Computed values

According to WC, Zr2AgCu3 (space group P3m1) (at the lattice parameters of Ti2AgCu3) has an electronic density of states near the Fermi level (within about 0.2 eV) of 0.524 states/eV per atom.

According to HSE06 hybrid DFT, HfMo2TiO8 (space group P2/m) has a calculated Eg of 0.00 eV.

According to GGA-PBEsol, VO2(R) ([100] axis strained uniaxially by +1%) has an electronic density of states near the Fermi level (within about 0.2 eV) of 0.506 states/eV per atom, a spin polarization ratio near the Fermi energy of 82.40 %, a maximum local spin moment of 0.800 μB, an elastic strain energy of 0.436 meV per atom and a uniaxial stress σ (positive in tension) of 1.488 GPa.

According to r2SCAN+rVV10, WReS4 (space group P-6m2) has a net magnetic moment μ of 0.15 μB per atom.

According to GGA-PBE, Pb2ZrTiO6 (space group P4/mmm) has an atomic volume of 13.5 Å³/atom.

According to GGA-PBE, Pb2CGe (space group R3m) has a Debye temperature from elastic constants of 181.0 K.

According to GGA-PBEsol, MgCdZn8Se10 (space group P3m1) ((10-10) in-plane biaxial strain of -1.5%) has a conduction-band effective mass of 0.10 mₑ.

At the PET-OMAD-S (machine-learned potential) level, Ga3NPAs (space group P3m1) shows a single-crystal elastic constant C44 of 39.22 GPa, a Voigt-Reuss-Hill Poisson ratio ν_VRH of 0.293, an empirical-model Hv of 6.400 GPa, an aggregate compressional wave velocity VP of 5.323 km s⁻¹, a speed of sound (shear waves, polycrystal) of 2.880 km s⁻¹ and a Debye temperature from elastic constants of 366.3 K.